1. ordered Ga0.75Al0.25P in P-43m, cubic, Na substitutional on Al, ordered alloy: DFT (r2SCAN) (remark: this charge state isn't settled) d_min(Na–Ga), q = +4 2.51 angstrom, off-centre displacement of the Na atom at charge +4 2.45 angstrom, d_min(Na–P), q = -1 2.58 angstrom, off-centre displacement of the Na atom at charge -1 0.28 angstrom, d_min(Na–P), q = -2 2.55 angstrom, off-centre displacement of the Na atom at charge -2 0.02 angstrom